Q: What does PET-MAD-S 1.6+D3(BJ) (machine-learned potential) give for Ca substituting for Y in YNbO4 [P2/c] (1 in 4)?
A: The energy of substitution is 4.15 eV.

Task: estimate the revPBE+D3(BJ) result for S replacing Se (S_{Se}) (2-fold site) in hexagonal Ba3SrH6N2Se12 [#174] (substitution level 1/12) (remark: doubtful: it includes the strain energy of another functional's geometry).
Answer: energy of substitution -0.53 eV

Q: What does rVV10 give for Si replacing Sb (Si_{Sb}) in orthorhombic AsSbSe3 [#62] (substitution level 1/8)?
A: The energy of substitution is 0.81 eV.

Q: What does DFT (PBE) give for Sb replacing Hg (Sb_{Hg}) (site 2 of 3) in hexagonal mercury sulfide [#186] (substitution level 1/18)?
A: The energy of substitution is 0.88 eV.

Task: estimate the DFT (PBEsol) result for Nb replacing Ta (Nb_{Ta}) in cubic Ta3Pb [#223] (substitution level 1/24).
Answer: energy of substitution -0.25 eV

Q: What does r2SCAN meta-GGA give for Sb substituting for Rh in RhO2 [P42/mnm] (1 in 8) (remark: doubtful)?
A: The energy of substitution is -2.21 eV.

Task: estimate the DFT (PBE) result for Pb substituting for Nb in TaNbN2 [Pmma] (1 in 8).
Answer: energy of substitution 6.35 eV

Task: estimate the r2SCAN meta-GGA result for Bi replacing Se (Bi_{Se}) in trigonal CdBeSeTe [#156] (substitution level 1/9) (remark: doubtful: it includes the strain energy of another functional's geometry).
Answer: energy of substitution 3.18 eV

Q: What does optB88-vdW give for Ge replacing C (Ge_{C}) in cubic Hf4CN3 [#221] (substitution level 1/4) (remark: doubtful: it includes the strain energy of another functional's geometry)?
A: The energy of substitution is 5.15 eV.

Q: What does MACE-MPA-0 (machine-learned potential) give for P replacing Te (P_{Te}) (site 2 of 2) in monoclinic CsRbIn2Te4 [#5] (substitution level 1/16)?
A: The energy of substitution is 1.37 eV.

Task: estimate the SevenNet-l3i5 (machine-learned potential) result for Nb replacing Zr (Nb_{Zr}) in anatase-type zirconia (substitution level 1/10).
Answer: energy of substitution 2.64 eV

Task: estimate the SevenNet-0+D3(BJ) (machine-learned potential) result for Au replacing Mg (Au_{Mg}) (site 3 of 3) in orthorhombic Mg5ZnO6 [#65] (substitution level 1/20).
Answer: energy of substitution 7.05 eV